Simulation summary

According to r2SCAN ΔSCF on r2SCAN+rVV10 geometries, a C atom (bonded to 2 H and 2 C; one of 2 alike) of intact adsorbed trimethyl(pyrrolidino)silane on bare TiN(100) (coverage 0.86 per nm²) (remark: not checked against measurements) has an initial-state part of the C 1s shift (relative to C bonded to 2 H and 2 C in gaseous SiMe3(NC4H8), after adding the adsorbate-free surface's work function) of 0.74 eV.
At the r2SCAN ΔSCF on r2SCAN+rVV10 geometries level, a C atom (in C3H7Si; bonded to 2 H and 2 C) of reacted Si(nPr)Cl3 (split into C3H7Si (on Mo) and 3 × Cl (on Mo)) on clean Mo(110) surface (coverage 0.89 per nm²) (remark: not checked against measurements; other products may be lower) shows an initial-state part of the C 1s shift (relative to C bonded to 2 H and 2 C in gaseous Si(nPr)Cl3, after adding the adsorbate-free surface's work function) of -0.01 eV.